Calculated properties

With r2SCAN, we obtain for Ge substituting for Si in Y2PtSi3 (P6/mmm) (1 in 12) a substitution energy of 0.26 eV.
With r2SCAN+D3(BJ), we obtain for P substituting for Se (2-fold site) in PtTeSe4 (C2/m) (1 in 24) (remark: doubtful: it includes the strain energy of another functional's geometry) a substitution energy of 0.38 eV.
Calculations on silicon at the oxygen position (Si<sub>O</sub>) (4-fold site) in GdFeO3-type YTiO<sub>3</sub> (1 in 24) with r2SCAN yield a substitution energy of 8.86 eV.
With r2SCAN+rVV10, we obtain for molybdenum at the platinum position (Mo<sub>Pt</sub>) in PtTe (R-3m) (1 in 14) a substitution energy of 1.45 eV.
Calculations on Li substituting for Ga in Au5AgGa (P4/mmm) (1 in 4) with r2SCAN+SOC (remark: doubtful: it includes the strain energy of another functional's geometry) yield a substitution energy of -0.23 eV.
Calculations on aluminum at the zinc position (Al<sub>Zn</sub>) (site 2 of 2) in Cd<sub>2</sub>Hg<sub>3</sub>Zn<sub>3</sub>Te<sub>8</sub> (P-4) (1 in 6) with HSE06 (remark: doubtful: it includes the strain energy of another functional's geometry) yield a substitution energy of 0.99 eV.
With PET-MAD-S 1.6 (machine-learned potential), we obtain for selenium at the antimony position (Se<sub>Sb</sub>) in GaAl<sub>5</sub>As<sub>5</sub>Sb (P3m1) (1 in 4) a substitution energy of -1.27 eV.
With r2SCAN, we obtain for silicon at the antimony position (Si<sub>Sb</sub>) (next to 2 Sb and 4 Sn) in SnSb<sub>3</sub> (Pmm2) (1 in 24) (remark: doubtful: the cells may differ in a second way, such as a distortion that only some of them made, so their differences needn't come from the stated change) a substitution energy of 0.96 eV.
Calculations on chlorine at the tellurium position (Cl<sub>Te</sub>) in Ga<sub>4</sub>SnSb<sub>2</sub>Te (I-42m) (1 in 4) with optB88-vdW (remark: doubtful: it includes the strain energy of another functional's geometry) yield a substitution energy of -0.01 eV.
Calculations on chlorine at the oxygen position (Cl<sub>O</sub>) (next to 1 Ga and 1 Si) in langasite-type Ca<sub>3</sub>Ga<sub>3</sub>Si<sub>2</sub>TaO<sub>14</sub> (1 in 28) with SevenNet-0+D3(BJ) (machine-learned potential) yield a substitution energy of 3.13 eV.
Calculations on palladium at the gold position (Pd<sub>Au</sub>) (next to 7 Ag, 3 Au and 2 Sn) in Au<sub>5</sub>Ag<sub>5</sub>Sn<sub>2</sub> (C2/m) (1 in 15) with PET-MAD-S 1.6 (machine-learned potential) yield a substitution energy of -0.40 eV.
Calculations on lithium at the copper position (Li<sub>Cu</sub>) in AgCuIn<sub>4</sub> (Cccm) (1 in 6) with r2SCAN+rVV10 yield a substitution energy of -0.52 eV.
With PBEsol, we obtain for selenium at the tellurium position (Se<sub>Te</sub>) in Y<sub>4</sub>C<sub>2</sub>Te (P2<sub>1</sub>/m) (1 in 4) a substitution energy of -0.76 eV.
With HSE06, we obtain for copper at the silver position (Cu<sub>Ag</sub>) (6-fold site) in LaAg<sub>5</sub> (P6/mmm) (1 in 30) a substitution energy of 0.19 eV.
With vdW-DF-cx, we obtain for silver at the zinc position (Ag<sub>Zn</sub>) (next to 4 Nb and 8 Zn) in ZrNbZn<sub>6</sub> (P4/mmm) (1 in 24) (remark: doubtful: it includes the strain energy of another functional's geometry) a substitution energy of 0.93 eV.
With MACE-MPA-0 (machine-learned potential), we obtain for zinc at the cobalt position (Zn<sub>Co</sub>) in NbVCo<sub>2</sub> (P4/mmm) (1 in 16) a substitution energy of 0.48 eV.
Calculations on phosphorus at the sulfur position (P<sub>S</sub>) (site 5 of 7) in Cd<sub>5</sub>Zn<sub>3</sub>S<sub>7</sub>Se (P3m1) (1 in 21) with r2SCAN yield a substitution energy of 2.51 eV.
With rev-vdW-DF2, we obtain for chlorine at the selenium position (Cl<sub>Se</sub>) in ordered ScSe<sub>0.5</sub>S<sub>0.5</sub> (P6<sub>3</sub>/mmc) (1 in 8) (remark: doubtful: it includes the strain energy of another functional's geometry) a substitution energy of 0.59 eV.
With r2SCAN+rVV10, we obtain for tin at the aluminum position (Sn<sub>Al</sub>) (14-fold site) in LuMn<sub>4</sub>Al<sub>8</sub> (C2/m) (1 in 16) a substitution energy of 0.75 eV.
Calculations on Sb substituting for Te (next to 4 Cd) in Cd3Hg2Se2Te3 (Cm) (1 in 9) with PBEsol yield a substitution energy of 1.45 eV.
With r2SCAN, we obtain for magnesium at the scandium position (Mg<sub>Sc</sub>) (12-fold site) in Sc<sub>5</sub>Pd<sub>4</sub>Si<sub>6</sub> (C2/m) (1 in 10) a substitution energy of 1.79 eV.
Calculations on lead at the tin position (Pb<sub>Sn</sub>) in Li<sub>2</sub>Sn<sub>2</sub>Se<sub>3</sub> (P-1) (1 in 10) with HSE06 (remark: doubtful: the cells may differ in a second way, such as a distortion that only some of them made, so their differences needn't come from the stated change) yield a substitution energy of -0.37 eV.
With PBEsol, we obtain for lutetium at the lanthanum position (Lu<sub>La</sub>) in La<sub>2</sub>Zr<sub>2</sub>O<sub>7</sub> pyrochlore (1 in 8) a substitution energy of 0.43 eV.
Calculations on silver at the silicon position (Ag<sub>Si</sub>) (12-fold site) in C49 TiSi<sub>2</sub> (1 in 20) with r2SCAN-L (remark: doubtful: it includes the strain energy of another functional's geometry) yield a substitution energy of 1.21 eV.
Calculations on tin at the aluminum position (Sn<sub>Al</sub>) (next to 4 Pt) in Pt<sub>2</sub>CuAl<sub>3</sub> (P-4m2) (1 in 12) with r2SCAN+rVV10 (remark: doubtful: it includes the strain energy of another functional's geometry) yield a substitution energy of 0.93 eV.
Calculations on molybdenum at the platinum position (Mo<sub>Pt</sub>) in PtIn<sub>2</sub> (Fm-3m) (1 in 8) with r2SCAN+SOC (remark: doubtful) yield a substitution energy of 3.63 eV.
Calculations on palladium at the magnesium position (Pd<sub>Mg</sub>) in Mg<sub>3</sub>N<sub>2</sub> (Ia-3) (1 in 24) with r2SCAN yield a substitution energy of 4.03 eV.
With r2SCAN+rVV10, we obtain for Ga substituting for Co (next to 8 Fe and 4 Pt) in Fe6Co3Pt4Ni3 (Cmmm) (1 in 6) (remark: doubtful: it includes the strain energy of another functional's geometry) a substitution energy of -0.77 eV.
With SG4, we obtain for antimony at the gallium position (Sb<sub>Ga</sub>) in 3R-AgGaO<sub>2</sub> (1 in 7) a substitution energy of 2.75 eV.
Calculations on hafnium at the niobium position (Hf<sub>Nb</sub>) in alpha-NbPd<sub>3</sub> (1 in 9) with vdW-DF2 (remark: doubtful: it includes the strain energy of another functional's geometry) yield a substitution energy of -1.64 eV.
With PET-MAD-S 1.6 (machine-learned potential), we obtain for Ga_Sn in BeAg2SnS4 (I-42m) (1/4 substitution) a substitution energy of -0.71 eV.
With SevenNet-0 (machine-learned potential), we obtain for Al substituting for Si (site 7 of 7) in Sn3Ge2Si7 (P3m1) (1 in 21) a substitution energy of 0.01 eV.